DFT results

near-interface oxygen vacancy in the Al<sub>2</sub>O<sub>3</sub>/As-terminated In<sub>0.5</sub>Ga<sub>0.5</sub>As(001) stack, interface 1 (upper In<sub>0.5</sub>Ga<sub>0.5</sub>As(001), As-terminated, against Al<sub>2</sub>O<sub>3</sub>) + 5.2 Å into a-Al<sub>2</sub>O<sub>3</sub>, site with 3 bonded Al
functional: hybrid DFT (HSE06)
remark: one site in one model; one charge is only metastable; the glass itself may hold the carrier; this method missed its lab check
defect transition level (+1/0) above E<sub>V</sub> of In<sub>0.5</sub>Ga<sub>0.5</sub>As: 0.82 eV
trap depth below the In<sub>0.5</sub>Ga<sub>0.5</sub>As conduction band edge, +1/0 transition: -0.30 eV
depth of the (+1/0) defect level below the conduction band edge of amorphous Al<sub>2</sub>O<sub>3</sub>: 0.76 eV